Simulation summary

[r2SCAN] interstitial H at the Σ7 (321)[-111] symmetric tilt grain boundary in CsCl-type RuAl, lowest-energy site, one solute atom per 1.00 nm²: shortest H-Ru distance from the solute = 1.74 Å, shortest H-Al distance from the solute = 1.93 Å, Q_Bader(H solute) = -0.43 e, Voronoi volume of the H solute = 9.4 Å3